Ag3AsSe3 in R3c by HSE06@PBE → calculated energy band gap 1.50 eV
WZrS<sub>4</sub>, two-dimensional crystal by LDA (remark: doubtful: it includes the strain energy of another functional's geometry) → E<sub>form</sub> -1.16 eV atom⁻¹
AgCuAsS<sub>3</sub> in Cc by PBE → average of the 4 shortest interatomic distances from the Cu site 2.307 Å
MnMoSi<sub>2</sub> in P2<sub>1</sub> by revPBE (remark: doubtful: it includes the strain energy of another functional's geometry) → E<sub>form</sub> -0.34 eV atom⁻¹
La<sub>8</sub>Co<sub>4</sub>O<sub>17</sub> in C2 by PBE+U → a-axis lattice constant 11.20 Å, lattice parameter b 10.90 Å, c-axis lattice parameter 7.001 Å, angle β between the conventional lattice vectors a and c 114.1 °
ordered In<sub>0.75</sub>Ga<sub>0.25</sub>Te in I422 by MACE-MPA-0 (machine-learned potential) → E<sub>form</sub> -0.28 eV atom⁻¹
baddeleyite-type TiO2 in P21/c by PBEsol → a-axis lattice constant 4.784 Å, lattice parameter b 4.866 Å, c-axis lattice parameter 5.005 Å, crystallographic density D<sub>x</sub> 4.624 g/cc, mean distance to the closest neighbouring atom 1.914 Å, angle β between the conventional lattice vectors a and c 100.0 ° [lab value: density 4.72 g/cm³ (akaogiite)]
Hf<sub>2</sub>ZrS<sub>6</sub>, two-dimensional crystal by PBEsol (remark: doubtful) → m<sub>e</sub>* 0.43 m_0